Simulation summary

When PdPt$_{2}$Sb$_{2}$ (space group R$\bar{3}$m) is calculated with HISS, the density of states within about 0.4 eV of the Fermi level is 0.292 states/eV per atom.
We ran r²SCAN on Sr$_{2}$Cd$_{2}$P$_{3}$ (space group C2/m) and found that its volume is 24.6 Å³/atom.